DFT results

CaTa2O6 (space group Pmc21) by DFT-r2SCAN → ΔHf -3.26 eV atom⁻¹
Mg3B6C8 (space group C2221) by DFT-r2SCAN → bulk modulus 154 GPa
Cr2Cd2C (space group P-3m1) by DFT-PBEsol → bulk modulus 134 GPa
Hf2CO2 (space group P21/m) by r2SCAN+rVV10 → mass per unit volume 11.92 g cm⁻³, energy relative to the most stable decomposition products 97 meV per atom, cohesive energy (E_coh) 8.03 eV atom⁻¹, electronic DOS g(EF) 0.04 per eV per atom